Calculations on the gas-phase dissociative ionization e⁻ + AlMe3 → AlMe2⁺ + CH3 + 2 e⁻ with r²SCAN-D4//ωB97X-D3(BJ) (remark: not checked against measurements) yield a thermodynamic threshold (T = 0 K) of 9.51 eV.